vdW-DF2 predicts that Ru(C5H5)2 adsorbed on the clean Co(0001) surface (not dissociated, surface concentration 1.19E14 cm-2) (remark: the same calculation in r2SCAN+rVV10 missed its lab check; partly dissociated, with a bond stretched by over 18%; at best metastable, as a reacted form is lower in r2SCAN+rVV10) has an adsorption energy (negative if bound) of 0.09 eV.
DD-PBE0 on HSE06 geometries predicts that the complex formed by P at the Si position and vanadium at the Si position in 4H-carborundum (P63mc) (4H polytype, charge +1, spin 1/2, on the quasi-cubic site of Si and the quasi-cubic site of Si, about C1 symmetry, nucleus: Si with 4 C at 1.87 to 1.89 Å, 3.15 Å from the atom with the most spin) has a local spin population from Voronoi analysis of 0.010 electrons.
LAK on r2SCAN geometries gives a Ga atom (bonded to 4 O; 3.46 Å from the defect) at an O vacancy (charge +2; the missing O was bonded to 2 Ga and 2 Zn; nearest metals Ga at 1.8 Å, Ga at 2.0 Å, Zn at 2.1 Å, Zn at 2.6 Å and Zn at 3.4 Å) in amorphous ternary oxide containing gallium and zinc in a mole ratio of 1 to 1 (remark: such values missed their lab check; a learned potential made the glass) a C_Q(⁷¹Ga) of 9.4 MHz.
LAK on r2SCAN geometries gives Si-doped GaSb (F-43m, 6.25% of Ga sites substituted, 1.1×10²¹ cm⁻³) (periodically arranged neutral impurities, cell dimensions from r2SCAN+rVV10 for the undoped crystal, no spin-orbit interaction) (remark: the same calculation in HSE06 missed its lab check; the sampled k-points may miss some valleys) a Fermi level position with respect to the valence band edge (E_F − E_v) of 1.258 eV, an energy upshift ΔE of the fundamental absorption edge of 0.552 eV, an optical m* for n-type carriers of 0.214 m_0 and a bare plasma energy of 2.66 eV.
DFT-PBEsol predicts that (Ca, Zr)-codoped Al0.75Sc0.25N in the rocksalt structure (8.33% and 8.33% of cation sites, respectively) (zero stress, one Al28Sc12Zr4Ca4N48 special quasirandom structure (SQS)) (remark: the same calculation in r2SCAN+rVV10 missed its lab check) has an energy referenced to the wurtzite polymorph of 34.7 meV per formula unit.
PBEsol on r2SCAN geometries gives a substitutional Cr atom (Cr(Ta)) in tetragonal Ta (elemental tantalum) (P42/mnm) (lowest-energy inequivalent site) a Cr site moment, m(Cr) of 0 μ_B.
DFT-HSE06 predicts that Cd at the Bi position (Cd(Bi)) in monoclinic BiSbTe3 (P2/m) (ordered alloy) has a nearest-neighbour distance d_NN of Cd (neighbour: Te), charge -1 of 2.94 Å and an off-center distance of the Cd dopant, charge state -1 of 0.10 Å.
DFT-r2SCAN gives lanthanum-doped ZrO2 in the polar Pca2_1 phase, La on 12.5% of cation sites with compensating V_O on 3.12% of O sites (in-plane cell vectors of the polar phase's (111) plane scaled by 0% biaxial strain, own orientation of lowest energy, one special quasi-random Zr28La4O62 cell) (remark: not checked against measurements; the best-oriented polar phase is strongly distorted) a calculated electronic band gap (counting any defect levels) of 4.09 eV.